crystal, system, theory, remark, solution energy with respect to elemental bulk Ta [eV]
an extra Ta atom in amorphous Ti47N33O20, "relaxed from the largest voids, mean over sites", RPBE on r²SCAN geometries, not checked against measurements; a learned potential made the glass, 1.00